Crystal, Symmetry, Method, Elongation of the equilibrium shape, Flatness of the equilibrium shape, Share of the equilibrium shape on its main form of face [%], Mean surface energy of the equilibrium shape [J/m²], Formation energy of a 5 nm particle [eV per atom], Sphericity of the equilibrium shape
InCu2BSe4, #82, r2SCAN+rVV10, 1.23, 1, 57, 0.493, -0.255, 0.92